DFT results

formula & symmetry & theory & directionally averaged hole effective mass (harmonic mean) [m0] \\
\hline
Nb$_2$Ir$_2$GaSb & I-42d & HSE & 0.421 \\